DFT results

## (11-20)-oriented BiAs surface in R3m, rhombohedral, t_film = 16.7 Å
HSE06 results
remark: doubtful: the k-points may have missed a band edge, or a crossing of bands
ionization energy: 4.83 eV

## YCl3 in C2/m, monoclinic, nanosheet, 2L
PBE+D3(BJ) results
remark: doubtful
mean electron effective mass: 1.37 m_e

## GaTlSeTe in P63mc, hexagonal
PBE+D3(BJ) results
lattice constant a: 4.067 Å
lattice constant c: 16.68 Å
density: 6.682 g/cm³
mean distance to the nearest neighbour: 2.657 Å
mean spacing of the layers: 8.340 Å

## InGaSc4N6 in Cm
PET-OMat-S (machine-learned potential) results
formation energy: -1.23 eV/atom

## SnSiGe2O8 in Immm, orthorhombic
PBEsol results
volume: 9.7 Å³/atom

## KO3Cl, (010) slab, slab thickness of about 11 Å
PBEsol results
calculated band gap: 5.15 eV

## (11-20)-oriented ZnBeO2 surface in P3m1, trigonal, t_film = 7.4 Å
HSE06@PBE results
electron affinity: 3.23 eV

## (0001)-oriented rhombohedral Sb surface in R-3m, rhombohedral, t_film = 11.0 Å
PBEsol results
remark: doubtful: the k-mesh, or the interpolation on it, may be too coarse
work function: 4.45 eV
experiment: Sb (R-3m): work function 4.56 eV (mean of literature values, surface cleanliness less certain)